First-principles data

## rhombohedral lanthanum aluminate
DFT (LDA) results
remark: without LO-TO splitting
top optical phonon: 778 cm-1

## Pb₃ZrHf₂O₉ (Cm, No. 8)
DFT-PBEsol results
remark: without LO-TO splitting
top optical phonon: 780 cm-1

## Rb₄GeS₄ (P-43m, No. 215)
SevenNet-0 (machine-learned potential) results
lowest optical phonon at the zone centre (negative if imaginary): 23.14 cm⁻¹

## Zr₂TiTaSi₈ (P2, No. 3)
MACE-MPA-0 (machine-learned potential) results
energy of formation: -0.5 eV/atom